Crystal & Symmetry & System & Theory & Remark & Calculated band gap [eV] \\
\hline
Ca₂YZn₃ & - & film with its surfaces parallel to the (110) planes, thickness ~8 Å, Ba replacing the outermost Ca atoms & rev-vdW-DF2 & - & 0.00 \\
Bi2Sb4SeTe8 & Cm & sheet, 2 layers & HSE06+D3 & - & 0.83 \\
BaVNiAs₂ (100) surface & I4̄m2 & thickness t = 7.9 Å & HSE06 & doubtful & 0.35 \\
Mg2Cu3P & P63/mmc & (10-10) surface, 12.9 Å film & HISS & - & 0.00 \\